Computed values

orthorhombic Zr$_{3}$TaC$_{4}$ in Cmmm, no. 65; HSE06; computed band gap 0.00 eV
cubic Y$_{3}$InO in Pm$\bar{3}$m, no. 221, in the unit cell of Y$_{3}$AlO; LDA; DOS near E$_{F}$ (about ±0.2 eV) 0.472 states/eV per atom
LiInO2 in R3m; PET-OMAD-S+D3(BJ) (machine-learned potential) (remark: without LO-TO splitting); highest Γ-point phonon frequency 506 cm⁻¹
WMoRhPt in Pmmm; MS2 (remark: doubtful: it includes the strain energy of another functional's geometry); formation enthalpy -0.26 eV per atom
ZnAl2Te4 in I-4; PBEsol; D$_{calc}$ 4.986 g/cm^3; average nearest-neighbor distance ⟨d$_{NN}$⟩ 2.638 Å; unit-cell parameter a 5.966 Å; cell parameter along the c axis 11.79 Å; average distance from the Zn site to its 4 nearest neighbors 2.647 Å; vs experimental value: density 4.95 g/cm³ (defect chalcopyrite, structure uncertain), a = 5.904, c = 12.05 Å (defect chalcopyrite, 298 K, structure uncertain)
monoclinic Ca$_{3}$MgPAsI$_{2}$ in Pm, no. 6; PET-MAD-S 1.6+D3(BJ) (machine-learned potential); S-wave velocity of the polycrystalline material 2.381 km/s; Debye temperature Θ$_{D}$ from the average sound velocity 256.9 K
Cs2MgPbS4 in I-42m; PET-OMAD-S (machine-learned potential) (remark: without LO-TO splitting); highest Γ-point phonon frequency 321 cm⁻¹
rhombohedral In$_{5}$NP$_{4}$ in R3m, no. 160, -3% uniaxial strain parallel to [0001]; SevenNet-0 (machine-learned potential); E$_{strain}$ 6.021 meV atom⁻¹; uniaxial normal stress (compression negative) -2.681 GPa
orthorhombic PdSn$_{2}$ in Pnnm, no. 58; BEEF-vdW; bulk modulus B$_{0}$ 63 GPa
trigonal ScIn$_{2}$N$_{3}$ in P3m1, no. 156, biaxially strained by +2% in the (0001) plane; DD-RSH-CAM; computed smallest direct gap 1.454 eV
monoclinic MoSeTe in Pm, no. 6; optB88-vdW; atomic volume 24.9 Å³ per atom
monoclinic Y$_{2}$AlInO$_{6}$ in Cm, no. 8, biaxially strained by -1% in the (100) plane; r²SCAN; lowest optical-branch frequency at the BZ center (negative for an imaginary mode) 89.74 cm⁻¹